Calculated properties

r²SCANh run on monoclinic BeCuLiS2 (space group No. 12) finished: volume = 14.8 Å³ per atom
r²SCAN+rVV10 run on rhombohedral BBe2Cl2NaO3 (space group No. 155) finished: volume = 14.7 Å³ per atom